Computed values

sodium cobalt oxide NaCo3O6 [C2/m], (001)-oriented surface by r2SCAN+U+rVV10 => surface energy γ 0.57 J m-2
MoSi [P4/nmm], (110) surface by DFT-r2SCAN => surface energy γ 2.21 J m-2
europium gallium oxide Eu3GaO [Pm-3m], (211)-oriented surface by DFT-r2SCAN => surface energy γ 0.79 J m-2
titanium tantalum germanide Ti4TaGe3 [I4/mcm], (411)-oriented surface by DFT-r2SCAN => surface energy γ 2.03 J m-2
La6O8(O2) [C2/m], (20-1) surface by DFT-r2SCAN => surface energy γ 0.81 J m-2
AlNa2Ni2Rh2Si3(001) surface [P4mm], non-spin-polarized by r2SCAN+rVV10 => surface energy γ 0.38 J m-2
silver sulfide (Ag2S) [P2_12_12_1], (100)-oriented surface by DFT-r2SCAN => surface energy γ 0.32 J m-2
silver gold scandium oxide AgAu3Sc4O8 [P2/m], (100)-oriented surface by DFT-r2SCAN => surface energy γ 0.86 J m-2
Dy10O34Si9Ti(010) surface [Cm] by DFT-r2SCAN => surface energy γ 1.43 J m-2
NaTl3Cr2V2Cl12 [P1], (010) surface by DFT-r2SCAN (remark: perhaps lowered by a distortion) => surface energy γ 0.12 J m-2
KPtGa6 [P4/nmm], (103) surface by DFT-r2SCAN => surface energy γ 0.79 J m-2
lead magnesium titanium oxide PbMg3Ti4O12 [Im-3], (211)-oriented surface by DFT-r2SCAN => surface energy γ 1.11 J m-2